EuPtAs (space group I41md, no. 109) by r2SCAN → max. atomic-sphere spin moment ms 6.74 μ_B, min E(other magnetic orders) − min E(altermagnetic orders) -3.1 meV per magnetic atom